First-principles data

Within DFT-PBEsol, AlCo2Nb in P4/mmm, #123 is found to have a DOS near EF (about ±0.2 eV) of 0.715 states/eV per atom, a ⟨vF⟩ of 3.876 10⁵ m/s, a shear modulus (VRH average) of 99.51 GPa, a Hill-averaged Young's modulus of 257.9 GPa, a C11 of 328.2 GPa and a C12 of 142.4 GPa.
TiNb2C3 in P-3m1, #164 (on the lattice of Hf2TiC3) was studied in DFT-PBEsol, where its DOS near EF (about ±0.2 eV) equals 0.354 states/eV per atom, its ħω_p (directional average) equals 5.779 eV, its free-carrier plasma energy in the ab plane equals 5.708 eV, its bare c-axis plasma frequency ωp,c equals 5.920 eV, its directionally averaged resistivity–mean free path product equals 9.714 10⁻¹⁶ Ω m² and its basal-plane ρλ equals 9.931 10⁻¹⁶ Ω m².